Calculated properties

- Cs2Pd3Po4 in Fmmm, orthorhombic: r²SCAN+rVV10 shifted to the HSE06 gap calculated onset above band gap 0.22 eV, onset of direct absorption at 10 per μm 1.48 eV, direct absorption at 589 nm 46 per μm, efficiency of an ideal solar cell 0.5 μm thick by direct absorption 18.0 %
- YNi3B2 in P6/mmm, hexagonal: r2SCAN resistivity times mean free path along worst axis 9.99 ×10⁻¹⁶ Ω m²
- Sr2La4Sn3O2 in I4/mmm, tetragonal: r2SCAN permittivity at 633 nm (ε1) 6.6, permittivity at 633 nm (ε2) 10
- Y2Zr3Ni4 in P2_1/c, monoclinic: r2SCAN plasma frequency 1.98 eV, rms Fermi velocity 1.82 ×10⁵ m/s, resistivity times mean free path 24.4 ×10⁻¹⁶ Ω m², lowest plasma frequency 1.56 eV, highest plasma frequency 2.23 eV, resistivity times mean free path along best axis 20.7 ×10⁻¹⁶ Ω m²